## MgZn2O3 in R3m, No. 160, gap: name the optimally tuned hybrid with spin–orbit coupling gap 4.298 direct_gap 4.298, wavelength: 222
r2SCAN results
abs. coeff. (222 nm): 16.87 per μm
calculated Kane parameter Ep for the transition across the lowest direct bandgap: 3.09 eV